Calculated properties

Formula; Case; Functional; Remark; Result
glassy Hf₂Si₂O₅N₂; reaction Hf-N + H2 → Hf-H + H-N of one molecule with one Hf-N bond, min. found across such bonds; rev-vdW-DF2 on r2SCAN+rVV10 geometries; "barely checked against measurements; a learned potential made the glass; probably about 0.2 eV too low, to judge by coupled cluster on molecules; the search is unsure in glasses with a metal; not counting bonds whose product is barely a minimum; the attacked bond doesn't fully break"; transition-state energy (relative to the free gas and the empty glass) 0.57 eV
rutile tin dioxide; Tc dopant on a Sn site, lowest-energy configuration for each charge state; DD-r2SCAN; "the supercell may bias an open shell's anisotropy; not checked against measurements"; "lowest principal value of the elastic dipole (positive if it expands the crystal) (charge +1, Fermi level at the valence band top) -9.0 eV; middle principal value of the elastic dipole (positive if it expands the crystal) (charge +1, Fermi level at the valence band top) -7.0 eV; highest principal value of the elastic dipole (positive if it expands the crystal) (charge +1, Fermi level at the valence band top) -3.5 eV"
Ca-Si codoped zincblende Al₀.₆₇Sc₀.₃₃N with 2.08% and 2.08% of the cations replaced, respectively; zero external stress, random alloy modelled by one Al₃₀Sc₁₆SiCaN₄₈ SQS; HSE06 on r2SCAN+rVV10 geometries; not checked against measurements; energy relative to the wurtzite phase 113.1 meV per formula unit
pristine molybdenum (110) substrate; "C atom (bonded to H and 2 C, and to Mo of the surface; C-C 1.45 Å, C-surface Mo 2.20 Å; one of 3 alike) of intact adsorbed aniline, adsorption density 0.89 nm⁻²"; RPBE ΔSCF on r2SCAN+rVV10 geometries; not checked against measurements; core-level C 1s binding-energy shift (relative to C bonded to H and 2 C in gaseous aniline, a mean over 3 such atoms, after adding the adsorbate-free surface's work function) -0.98 eV
V_O in amorphous In-Si-O (In:Si = 5:1 at. ratio); Fermi energy at E_C, chemical potential set by ½O₂; DD-PBE0; "a learned potential made the glass; not checked against measurements; some of its traps are shallow in r2SCAN, and may ionise in a larger cell"; standard deviation over sites of the formation energy (charge 0) 0.67 eV
amorphous InGaZnO_x (In/Ga/Zn molar ratio 2/1/3); "In atom (bonded to 6 O; 3.86 Å from the defect) at an O vacancy holding one H (charge -1; as H on metal; the missing O was bonded to 2 In and 2 Zn; nearest metals Zn at 1.8 Å, Zn at 1.9 Å, In at 2.4 Å, In at 3.1 Å and Zn at 3.5 Å)"; HSE06 on r2SCAN geometries; "such values missed their lab check, which had only other elements; a learned potential made the glass; the structure isn't a minimum in HSE06; it may ionize in a larger cell; metals trap two of the electrons, and in HSE06 such forms are almost never as stable as charge +1; the sign means little, as η is near 1"; quadrupole coupling C_Q of ¹¹⁵In 175 MHz
second intermediate in the aqueous cleavage of the Si-N bond of Si(NHSiH3)(NH2)2-NHSiH3 (a cluster model of silicon nitride) by HF2⁻ with NH4⁺; "3 further explicit waters, etchant at 1 mol/L, its parts already together, associative path; at this point: adduct"; B3LYP-D4/C-PCM; -; "Si-N distance (bond to the leaving group) 1.721 Å; Si-F distance (new bond) 1.725 Å; angle between the new bond and the bond to the leaving group 91 degrees"
the reaction TaBr5* → TaBr4* + Br* on Si-terminated TaSi2(10-12) precovered with 11.8 Si per nm²; 1.53 nm² cell; RPBE//rev-vdW-DF2; "the clean surface was searched harder than the layer; the top lies below the separated reactants or products"; energy of the transition state less that on the clean surface, both relative to the gas -0.07 eV